With DFT (LDA), we obtain for InNi<sub>2</sub>Sn in No. 123 a formation enthalpy of -0.13 eV per atom. With N12, we obtain for ordered Sc<sub>0.5</sub>In<sub>0.125</sub>Al<sub>0.375</sub>N in No. 160 a formation enthalpy of -1.17 eV per atom. Calculations on delta-AuSn with DFT-PBEsol yield a formation enthalpy of -0.21 eV per atom. In the lab, it shows a formation enthalpy of -30.5 kJ/mol (hexagonal, 298 K). Calculations on Mg2Nb2Ti in I4/mmm with mBEEF yield a formation enthalpy of 0.14 eV per atom. Calculations on Te4O4Se3S in Cm with MACE-MPA-0+D3(BJ) (machine-learned potential) yield a formation enthalpy of -0.55 eV per atom. With r2SCAN+rVV10, we obtain for KCoSe2 in R3m a formation enthalpy of -0.71 eV per atom. Calculations on CuIn in No. 12 with PBEsol+D3(BJ) yield a formation enthalpy of 0.06 eV per atom. With RPA@r2SCAN, we obtain for W<sub>2</sub>TiC<sub>3</sub> in No. 139 a formation enthalpy of -0.25 eV per atom. Calculations on La2AsTe in R-3m with MS-B86bl yield a formation enthalpy of -1.70 eV per atom. Calculations on Mg<sub>2</sub>HgO<sub>3</sub> in No. 63 with AM05 (remark: doubtful: it includes the strain energy of another functional's geometry) yield a formation enthalpy of -1.84 eV per atom. With r2SCAN+D3(BJ)-ATM, we obtain for Zr<sub>3</sub>Sb<sub>2</sub>O<sub>3</sub> in No. 63 a formation enthalpy of -1.93 eV per atom. Calculations on TaSiC<sub>2</sub> in No. 31 with DFT (r2SCAN) yield a formation enthalpy of -0.03 eV per atom. Calculations on ScIn2AlN4 in C2/m with DFT-PBEsol yield a formation enthalpy of -0.69 eV per atom. Calculations on Be<sub>3</sub>ZnSe<sub>4</sub> in No. 215 with MACE-MPA-0 (machine-learned potential) yield a formation enthalpy of -0.76 eV per atom. With MACE-MPA-0 (machine-learned potential), we obtain for MgPbTi2O6 in Pmm2 a formation enthalpy of -2.70 eV per atom. Calculations on AlPSiS in P3m1 with RPA@r2SCAN yield a formation enthalpy of -0.69 eV per atom. Calculations on Ti<sub>3</sub>Si<sub>3</sub>Mo<sub>2</sub>Ru<sub>4</sub> in No. 139 with MS0 yield a formation enthalpy of -0.63 eV per atom. Calculations on vacancy-ordered double perovskite Rb<sub>2</sub>ZrCl<sub>6</sub> with DFT (r2SCAN) yield a formation enthalpy of -2.27 eV per atom. Calculations on HfCuSiP in No. 129 with DFT (LDA) yield a formation enthalpy of -0.76 eV per atom. Calculations on Li<sub>2</sub>H<sub>6</sub>S<sub>3</sub>O in No. 8 with r2SCAN+D3(BJ) yield a formation enthalpy of -0.69 eV per atom. Calculations on Nb<sub>2</sub>GaC MAX phase in No. 194 with hybrid DFT (HSE06) (remark: doubtful: it includes the strain energy of another functional's geometry) yield a formation enthalpy of -0.68 eV per atom. With r2SCAN+D3(BJ), we obtain for CsPSO2 in Immm (remark: doubtful: it includes the strain energy of another functional's geometry) a formation enthalpy of -1.75 eV per atom. Calculations on Ir<sub>2</sub>AuZn<sub>3</sub> in No. 123 with optB88-vdW yield a formation enthalpy of -0.29 eV per atom. With BEEF-vdW, we obtain for PdPtSi2 in Pmc21 a formation enthalpy of -0.52 eV per atom. Calculations on Sn5SSe3Te in R3m with DFT (r2SCAN) yield a formation enthalpy of -0.38 eV per atom. With DFT (r2SCAN), we obtain for ZnCuP<sub>2</sub>O<sub>7</sub> in No. 1 a formation enthalpy of -1.99 eV per atom. With hybrid DFT (HSE06), we obtain for ordered In<sub>0.4</sub>Ga<sub>0.6</sub>N in No. 160 a formation enthalpy of -0.22 eV per atom. With r2SCAN+rVV10, we obtain for MgMoO4 in P21/c a formation enthalpy of -2.39 eV per atom. When MgMoO4 (C2/m) is measured, the formation enthalpy is -2.4185 eV/atom (298 K). Calculations on ordered BeGe<sub>0.5</sub>Si<sub>0.5</sub>As<sub>2</sub> in No. 82 with LAK (remark: doubtful: it includes the strain energy of another functional's geometry) yield a formation enthalpy of -0.23 eV per atom. With RPA@r2SCAN, we obtain for NbNi<sub>2</sub>Al in No. 123 a formation enthalpy of -0.39 eV per atom. With hybrid DFT (HSE06), we obtain for ordered Mg<sub>0.25</sub>Cd<sub>0.75</sub>S<sub>0.25</sub>Te<sub>0.75</sub> in No. 6 a formation enthalpy of -0.74 eV per atom. With DFT (r2SCAN), we obtain for ZrSnO4 in P212121 a formation enthalpy of -2.72 eV per atom.